Formula	Symmetry	System	Method	Remark	Calculated bandgap energy [eV]	experiment
Hg₂Zn₃Se₄Te(010) surface	R3m	6.3 Å film	HSE06	-	1.95	-
Co₃Ru₃Ge₂Si	P6̄2m	-	HISS	doubtful: the cell isn't fully relaxed	0.00	-
TiP	I41md	-	HSE06	-	0.00	-
Hf₃TiBi₂P₂(112̄0) surface	P3m1	3.8 Å film	HSE06	-	0.00	-
Po	R-3m	(10-10) surface, 6.9 Å film	N12-SX	-	0.00	bulk Po (β, simple rhombohedral, R-3m): band gap 0 eV (metallic, no gap)
YScAgCu(110) surface	P4mm	11.9 Å film	HSEsol	-	0.00	-
MgYPd	P6̄2m	-	HSE06	-	0.00	-
Rb₂CdSnTe₄(100) surface	I4̄2m	8.8 Å film	HSE06	-	2.18	-
CaMgNi2In4	Amm2	(010) surface, 6.3 Å film	r²SCAN	-	0.00	-
Ti₂VC₃(100) surface	I4/mmm	7.5 Å film	PBEsol+DMFT	-	0.00	-
PtAu₃(112̄0) surface	P6̄m2	8.4 Å film	r2SCAN+SOC	-	0.00	-
Ag5Al3	-	(100) film, about 9 Å thick ({103} on the underlying tetragonal axes), with Pd for the outermost Ag	HSE06	-	0.00	-
MgPSe₃	R3̄	2D sheet, 2 layers	MVS	-	2.80	-
Ta₃C₂(101̄1) surface	R3̄c	9.0 Å film	HSE03	-	0.00	-
ZnGaAsS	R3m	-	sX-LDA	-	1.54	-
Ta₂CN(110) surface	Cmc2₁	4.1 Å film	r2SCAN+rVV10	-	0.00	-